amorphous phase of InGaZnO₄ (270 K/ps quench), Zn atom (bonded to 5 O; 3.68 Å from the defect) at interstitial H (charge +1; as a hydroxyl; nearest metals Zn at 2.5 Å, Zn at 2.5 Å, In at 2.7 Å, Ga at 3.0 Å and Ga at 3.0 Å)
functional: LAK on r²SCAN geometries
remark: such values missed their lab check; a learned potential made the glass
C_Q (e²qQ/h) of ⁶⁷Zn: 21.8 MHz